DFT results

Formula; System; Theory; Remark; Result
monoclinic HfO₂(1̄11) hydroxylated to 2.3 bridged and 2.3 terminal OH groups/nm²; F atom (bonded to C, and to Hf of the surface) of intact adsorbed CHF3, coverage 0.76 per nm²; r2SCAN on r2SCAN+rVV10 geometries; -; "ground-state partial charge on F from Bader analysis -0.68 e; Bader atomic charge q(F) in the core-hole final state, hole charge counted 0.04 e; increase in the adsorbate's Bader electron population with the core hole (an overestimate of the charge transfer) 0.10"
a-Al₂O₃ (7.2 F/nm²); "surface F atom (bonded to Al; 1.5 Å below the surface's top heavy atom)"; r2SCAN on r2SCAN+rVV10 geometries; "one small patch, and a learned potential made the glass; the surface is metastable, as it has a lower form"; "ground-state partial charge on F from Bader analysis -0.84 e; Bader atomic charge q(F) in the core-hole final state, hole charge counted 0.02 e"